compound; space group; system; functional; remark; result
zincblende gallium nitride; F-43m, #216; H_i; HSE06; -; "transition level (+/−) above Ev 2.79 eV; transition level (+/−) below Ec 0.21 eV"
orthorhombic-I ZrO2; Pbca; interstitial H; HSE06; -; "transition level (+/−) above Ev 4.22 eV; transition level (+/−) below Ec 1.16 eV"
β-gallium(III) oxide; -; S_O–Ga_i pair; r2SCAN; at or just beyond a band edge in HSE06; transition level (+/−) above Ev 3.62 eV
Mg5ZnO6; C2/m, #12; V_Mg, 4g site at (0, 0.33, 0); r2SCAN with HSE06 band edges; further charges may be stable; "double acceptor level (−/2−) above Ev 1.66 eV; double acceptor level (−/2−) below Ec 3.84 eV"
Sr2ZnMoO6; I4/m; interstitial H; r2SCAN with HSE06 band edges; further charges may be stable; "donor level (+/0) above Ev 3.05 eV; donor level (+/0) below Ec 0.59 eV"
Ag5(PO4)Se; P4/nmm, #129; Sr_Ag, 2c (0.25, 0.25, 0.03); HSE06; further charges may be stable; "donor level (+/0) above Ev 1.33 eV; donor level (+/0) below Ec 0.02 eV"
LaCuTeS; P2_1/c, #14; Zr_La; DD-RSH-CAM; further charges may be stable; "donor level (+/0) above Ev 0.87 eV; donor level (+/0) below Ec 0.23 eV"
BaSm2PtO5; P4/mbm, #127; vanadium-for-Pt substitution; r2SCAN with HSE06 band edges; 4f levels left out; "double donor level (2+/+) above Ev 1.11 eV; double donor level (2+/+) below Ec 2.79 eV; donor level (+/0) above Ev 2.27 eV; donor level (+/0) below Ec 1.62 eV; transition level (0/2−) above Ev 3.22 eV; transition level (0/2−) below Ec 0.68 eV"
sodium thiosulphate; P2_1/c, #14; V_S, site multiplicity 4, Wyckoff letter e, coordinates 0.29 0.1 0.48; r2SCAN with HSE06 band edges; -; "donor level (+/0) above Ev 0.92 eV; donor level (+/0) below Ec 4.77 eV; acceptor level (0/−) above Ev 4.32 eV; acceptor level (0/−) below Ec 1.37 eV; double acceptor level (−/2−) above Ev 4.39 eV; double acceptor level (−/2−) below Ec 1.29 eV"
AgCd2InS4; I-42m; N on S's site; HSE06; -; "acceptor level (0/−) above Ev 0.60 eV; acceptor level (0/−) below Ec 1.16 eV"
Ca5(BO3)3F; Cm, #8; Li_Ca, Wyckoff 4b, (x, y, z) = (0.23, 0.18, 0.64); r2SCAN with HSE06 band edges; further charges may be stable; "acceptor level (0/−) above Ev 1.72 eV; acceptor level (0/−) below Ec 4.33 eV"
hafnia; Pca2_1, #29; La_Hf–Si_Hf pair; r2SCAN; the host may rearrange around La_Hf–Si_Hf(+1); donor level (+/0) above Ev -0.01 eV
calcium metagermanate perovskite; Pnma, #62; V_O, Wyckoff 8d, x = 0.21, y = 0.54, z = 0.71; DD-RSH-CAM; further charges may be stable; "transition level (2+/0) above Ev 4.17 eV; transition level (2+/0) below Ec 1.00 eV; acceptor level (0/−) above Ev 5.09 eV; acceptor level (0/−) below Ec 0.09 eV; double acceptor level (−/2−) above Ev 5.14 eV; double acceptor level (−/2−) below Ec 0.04 eV"
Sr2P2S6; P2_1/c, #14; Br_S, site multiplicity 4, Wyckoff letter e, coordinates 0.36 0.5 0.26; HSE06; further charges may be stable; "transition level (+/−) above Ev 2.15 eV; transition level (+/−) below Ec 2.12 eV"
ScRhF6; R-3; interstitial Rh; HSE06; -; "triple donor level (3+/2+) above Ev 0.14 eV; triple donor level (3+/2+) below Ec 4.18 eV; double donor level (2+/+) above Ev 1.50 eV; double donor level (2+/+) below Ec 2.83 eV; donor level (+/0) above Ev 3.02 eV; donor level (+/0) below Ec 1.30 eV"
Na2LuMoO4(PO4); Ibca, #73; O_i; r2SCAN with HSE06 band edges; -; "double acceptor level (−/2−) above Ev 3.48 eV; double acceptor level (−/2−) below Ec 2.23 eV"